{"formula": "Sc2MnNi3", "sg": "Cmmm", "xc": "LDA", "magnetic moment [μB per atom]": 0.63}
{"formula": "cubic CsNa2Bi intermetallic", "sg": "Fm-3m", "xc": "MACE-MPA-0 (machine-learned potential)", "longitudinal speed of sound in a polycrystal [km/s]": 2.740, "transverse speed of sound in a polycrystal [km/s]": 1.494, "elastic Debye temperature [K]": 151.0}
{"formula": "monoclinic ScTaS4 (scandium tantalum sulfide)", "sg": "P2/m", "case": "+1.6% biaxial strain parallel to (100)", "xc": "rVV10", "volume [Å³ per atom]": 22.0}
{"formula": "rhombohedral GeBi2Te4", "sg": "R-3m", "case": "-1.2% axial strain in the [11-20] direction", "xc": "GFN1-xTB (tight binding)", "energy relative to the unstrained cell [meV/atom]": 0.385, "uniaxial stress, positive in tension [GPa]": -0.417}
{"formula": "trigonal Ca2NiPtO6 (calcium nickel platinum oxide)", "sg": "P-3m1", "xc": "PBEsol", "density [g/cm³]": 5.923, "mean distance to the nearest neighbour [Å]": 1.997, "lattice constant a [Å]": 5.195, "lattice constant c [Å]": 5.157, "mean distance from the Ca site to its first shell of neighbours [Å]": 2.831}
{"formula": "monoclinic AgFeI4 (silver iron iodide)", "sg": "C2", "xc": "PBEsol", "formation energy [eV per atom]": -0.36}
{"formula": "CdSnCl6", "sg": "P312", "xc": "PBEsol", "bulk modulus [GPa]": 33}
{"formula": "rhombohedral RuInF6 (ruthenium indium fluoride)", "sg": "R-3m", "xc": "SevenNet-0 (machine-learned potential)", "remark": "not the ground state", "volume [Å³ per atom]": 14.0}
{"formula": "tetragonal CoNi2Al3 intermetallic", "sg": "P4/mmm", "case": "with the lattice vectors of CoNi2Ga3", "xc": "r²SCAN+SOC", "density of states within about 0.2 eV of the Fermi level [states/eV per atom]": 0.409}
{"formula": "tetragonal MnNi2In3 intermetallic", "sg": "P4/mmm", "case": "at a pressure of 1.5 GPa", "xc": "PBEsol", "density of states within about 0.4 eV of the Fermi level [states/eV per atom]": 0.541, "largest spin moment on one atom [μB]": 3.148}
{"formula": "CoPt2Cu3", "sg": "Pmmm", "case": "+1.5% biaxial strain in the (001) plane", "xc": "LDA", "remark": "doubtful", "magnetocrystalline anisotropy (positive for an easy axis) [meV/atom]": 0.100}
{"formula": "monoclinic tetraarsenic pentasulfide (As4S5)", "sg": "P21/m", "xc": "r²SCAN+D3(BJ)", "formation energy [eV per atom]": -0.21}
{"formula": "tetragonal BaSrPb intermetallic", "sg": "P4/nmm", "xc": "PBEsol", "formation energy [eV per atom]": -0.56}
{"formula": "monoclinic FeCo3B4 (iron cobalt boride)", "sg": "Pm", "case": "-2.25% axial strain in the [010] direction", "xc": "LDA", "magnetic moment [μB per atom]": 0.11}
{"formula": "Pt3Rh2CuAl6", "sg": "Cmmm", "xc": "vdW-DF-C09", "density of states within about 0.4 eV of the Fermi level [states/eV per atom]": 0.308}
{"formula": "rhombohedral BaBiF6 (barium bismuth fluoride)", "sg": "R-3m", "xc": "r2SCAN", "lattice constant a [Å]": 7.649, "lattice constant c [Å]": 7.692, "density [g/cm³]": 5.883, "mean distance to the nearest neighbour [Å]": 2.224, "shortest distance from Ba to its first shell of neighbours [Å]": 2.795, "longest distance from Ba to its first shell of neighbours [Å]": 2.938}